DFT results

r2SCAN+U predicts that Cu6CoMo4O16 (space group F-43m) has a crystallographic density Dx of 1.31 g cm⁻³ and an energy relative to the most stable decomposition products of 169 meV/atom.
r2SCAN+rVV10 predicts that Cu2MgSnS4 (space group Pmn21) has a computed bandgap energy of 0.68 eV. In the lab, Cu2MgSnS4 (I-42m) shows a band gap of 1.6 eV.
r²SCAN gives rhombohedral scandium oxide (space group R-3c) a formation energy from the elements of -3.82 eV/atom. As measured, Sc2O3 (Ia-3) has a formation enthalpy of -1908.7 kJ/mol (298 K).
the learned potential PET-MAD, at its own relaxed structure and not DFT's predicts that La2Te3 (space group Pnma) has a V0 (MLIP-relaxed structure) of 35.06 A^3/atom, a MLIP formation energy (MLIP-relaxed structures) of -1.904 eV/atom and a ΔE_MLIP vs. competing phases (all phases MLIP-relaxed) of -35 meV/atom. When La2Te3 (I-43d) is measured, the formation enthalpy is -724 kJ/mol (298 K).
r²SCAN gives MnCo2Ir (space group P4/mmm) a maximum local magnetic moment of 3.58 Bohr magnetons, a magnetization of 1.40 T, a spin polarization ratio at the Fermi energy (absolute value) of 39 % and a FM stabilisation energy against the most favourable competing order of -47 meV per magnetic atom.
r2SCAN+rVV10 gives ZnSeF6 (space group P63mc) a net magnetization of 0.00 Bohr magnetons per atom.
r²SCAN predicts that the rhombohedral V2NbC2 (01-18) surface (space group R-3m) has an electron work function of 3.77 eV.
r2SCAN+DMFT at 600 K with a fixed double counting, paramagnetic predicts that Ti3Co2NiCuIn (space group Pmm2) (double counting: fixed, bands: r2scan, kelvin: 600) has a band gap of the paramagnetic state from DMFT of 0.0 eV, a DMFT mass renormalization of 1.46, a DMFT Sommerfeld coefficient per mole of formula units of 28.3 mJ/(mol K²), a DMFT long-time local moment along one axis in the paramagnetic state, maximum over sites of 0.41 Bohr magnetons and a largest instantaneous local magnetic moment along one axis from DMFT of 1.61 Bohr magnetons.
r2SCAN+rVV10 predicts that rhombohedral Ag3Y2Sb3 (space group R3c) has a volume per atom of 25.3 A^3/atom.
r2SCAN+rVV10 gives triclinic TaY2S5 (space group P-1) a formation energy from the elements of -1.90 eV/atom.
r2SCAN+rVV10 gives the cubic Sn3CaSe4 (310) surface (space group Pm-3m) a surface energy of 0.45 J/m².
r2SCAN+rVV10 predicts that monoclinic CrBi2S4 (space group Pm) has a formation energy from the elements of -0.57 eV/atom.